r2SCAN+rVV10 with HSE06 band edges run on 3R-tungsten(IV) sulfide, F-on-S substitution (F(S)), 3a site (0, 0, 0.42), most favorable growth conditions for the defect finished: formation energy at the VBM for charge state +1 = 1.03 eV, formation energy at the VBM for charge state 0 = 1.82 eV, formation energy at the VBM for charge state -1 = 3.07 eV, formation energy at the VBM for charge state -2 = 5.00 eV, formation energy at the VBM for charge state -3 = 7.08 eV